Calculated properties

ωB97M-V/SMD//B3LYP-D4 with no outer waters run on Ge(C6H4NO2)(OH)5²⁻ ion in water solution, octahedral, singlet, ligand bound by 1 carboxyl O; ligand, in any protonation state: picolinate finished: ε_HOMO = -9.551 eV, E_LUMO (possibly a diffuse state) = 0.762 eV, implicit solvation energy = -890.3 kJ mol⁻¹, electric dipole moment μ (centre-of-mass origin) = 19.03 D
ωB97M-V/SMD//B3LYP-D4 with no outer waters run on [Pb(C2H7NO)(OH)]⁺ cation in water, distorted trigonal pyramidal, singlet, ligand bound by 1 alcohol OH and 1 amine N, protonated at coordinated alcohol O; ligand, in any protonation state: ethanolamine finished: ε_HOMO = -9.938 eV, E_LUMO (possibly a diffuse state) = 0.557 eV, implicit solvation energy = -345.4 kJ mol⁻¹, electric dipole moment μ (centre-of-mass origin) = 10.10 D
ωB97M-V/SMD//B3LYP-D4 with no outer waters run on [Sn(C3H2O4)(OH)]- (solvent: water), distorted trigonal pyramidal, singlet, ligand bound by 2 carboxyl O; ligand, in any protonation state: malonate finished: ε_HOMO = -9.165 eV, E_LUMO (possibly a diffuse state) = 0.847 eV, implicit solvation energy = -262.7 kJ mol⁻¹, electric dipole moment μ (centre-of-mass origin) = 11.85 D
ωB97M-V/SMD//B3LYP-D4 with no outer waters run on [Hf(C2O4)2(OH)(H2O)2]- (solvent: water), pentagonal bipyramidal, singlet, ligand bound by 4 carboxyl O; ligand, in any protonation state: oxalate finished: ε_HOMO = -9.947 eV, E_LUMO (possibly a diffuse state) = 0.703 eV, implicit solvation energy = -389.7 kJ mol⁻¹, electric dipole moment μ (centre-of-mass origin) = 17.50 D
ωB97M-V/SMD//B3LYP-D4 with no outer waters run on [Ge(C2H3NO2)(OH)3]- (solvent: water), trigonal bipyramidal, singlet, ligand bound by 1 O on N and 1 carbonyl O; ligand, in any protonation state: acetohydroxamate finished: ε_HOMO = -8.604 eV, E_LUMO (possibly a diffuse state) = 0.753 eV, implicit solvation energy = -276.6 kJ mol⁻¹, electric dipole moment μ (centre-of-mass origin) = 3.61 D
ωB97M-V/SMD//B3LYP-D4 with no outer waters run on [Au(SO4)(OH)(H2O)2] species in an aqueous medium, square planar, singlet, ligand bound by 1 sulfuryl O; ligand, in any protonation state: sulfate finished: ε_HOMO = -10.421 eV, E_LUMO (possibly a diffuse state) = -1.583 eV, implicit solvation energy = -251.0 kJ mol⁻¹, molecular dipole moment = 21.67 D
ωB97M-V/SMD//B3LYP-D4 with no outer waters run on [Ge(C6H5O3)(OH)3(H2O)] species in an aqueous medium, distorted octahedral, singlet, ligand bound by 1 carbonyl O and 1 phenolic O; ligand, in any protonation state: maltolate finished: ε_HOMO = -8.889 eV, E_LUMO (possibly a diffuse state) = 0.229 eV, implicit solvation energy = -113.1 kJ mol⁻¹, molecular dipole moment = 10.43 D
ωB97M-V/SMD//B3LYP-D4 with no outer waters run on [Zr(C5HF6O2)(OH)3(H2O)] species in an aqueous medium, distorted octahedral, singlet, ligand bound by 2 carbonyl O; ligand, in any protonation state: hexafluoroacetylacetonate finished: ε_HOMO = -9.757 eV, E_LUMO (possibly a diffuse state) = -0.589 eV, implicit solvation energy = -102.2 kJ mol⁻¹, molecular dipole moment = 7.98 D
ωB97M-V/SMD//B3LYP-D4 with no outer waters run on [Ir(C2H3N3)(OH)(H2O)4]2+ (solvent: water), octahedral, singlet, ligand bound by 1 ring N, protonated at ring N; ligand, in any protonation state: 1,2,4-triazole finished: ε_HOMO = -9.259 eV, E_LUMO (possibly a diffuse state) = 0.404 eV, implicit solvation energy = -859.3 kJ mol⁻¹, electric dipole moment μ (centre-of-mass origin) = 5.30 D
ωB97M-V/SMD//B3LYP-D4 with no outer waters run on Cd(C10H12N2O8)(H2O)²⁻ ion in water solution, distorted pentagonal bipyramidal, singlet, ligand bound by 2 amine N and 4 carboxyl O; ligand, in any protonation state: ethylenediaminetetraacetate finished: ε_HOMO = -8.868 eV, E_LUMO (possibly a diffuse state) = 0.885 eV, implicit solvation energy = -758.9 kJ mol⁻¹, electric dipole moment μ (centre-of-mass origin) = 9.14 D
ωB97M-V/SMD//B3LYP-D4 with no outer waters run on aqueous [Ti(C4H4O6)(H2O)4]⁺, octahedral, doublet, ligand bound by 1 alcohol O and 1 carboxyl O, protonated at alcohol O and carboxyl O; ligand, in any protonation state: L-tartrate finished: ε_HOMO = -8.480 eV, E_LUMO (possibly a diffuse state) = 0.408 eV, implicit solvation energy = -507.7 kJ mol⁻¹, electric dipole moment μ (centre-of-mass origin) = 24.77 D
ωB97M-V/SMD//B3LYP-D4 with no outer waters run on [TiCl2(OH)2(H2O)2]- (solvent: water), distorted octahedral, doublet finished: ε_HOMO = -7.422 eV, E_LUMO (possibly a diffuse state) = 0.610 eV, implicit solvation energy = -311.2 kJ mol⁻¹, electric dipole moment μ (centre-of-mass origin) = 10.36 D
ωB97M-V/SMD//B3LYP-D4 with no outer waters run on aqueous [Bi(NH2OH)2(H2O)6]³⁺ ion, distorted dodecahedral, singlet, ligand bound by 2 O on N, protonated at amine N ×2; ligand, in any protonation state: hydroxylamine finished: ε_HOMO = -10.692 eV, E_LUMO (possibly a diffuse state) = 0.342 eV, implicit solvation energy = -1705.9 kJ mol⁻¹, electric dipole moment μ (centre-of-mass origin) = 6.35 D
ωB97M-V/SMD//B3LYP-D4 with no outer waters run on [Fe(C6H12NO4)(H2O)2]2+ (solvent: water), distorted octahedral, sextet, ligand bound by 2 alcohol OH, 1 amine N and 1 carboxyl O, protonated at coordinated alcohol O ×2; ligand, in any protonation state: bicinate finished: ε_HOMO = -10.312 eV, E_LUMO (possibly a diffuse state) = -1.900 eV, implicit solvation energy = -907.0 kJ mol⁻¹, electric dipole moment μ (centre-of-mass origin) = 16.39 D
ωB97M-V/SMD//B3LYP-D4 with no outer waters run on [WF2(OH)3(H2O)]- (solvent: water), octahedral, triplet finished: ε_HOMO = -6.726 eV, E_LUMO (possibly a diffuse state) = 0.799 eV, implicit solvation energy = -326.1 kJ mol⁻¹, electric dipole moment μ (centre-of-mass origin) = 6.97 D
ωB97M-V/SMD//B3LYP-D4 with no outer waters run on [Bi(C6H6O7)(H2O)5]⁺ cation in water, distorted dodecahedral, singlet, ligand bound by 1 alcohol OH and 2 carboxyl O, protonated at carboxyl O and coordinated alcohol O; ligand, in any protonation state: citrate finished: ε_HOMO = -10.135 eV, E_LUMO (possibly a diffuse state) = 0.526 eV, implicit solvation energy = -493.4 kJ mol⁻¹, electric dipole moment μ (centre-of-mass origin) = 22.62 D